Simulation summary

compound; symmetry; system; theory; remark; E_f [eV per atom]
GeSb2Se2Te2; R3m, #160; two-dimensional structure, thickness 1 layer; SevenNet-l3i5 (machine-learned potential); doubtful: it includes the strain energy of another functional's geometry; -0.18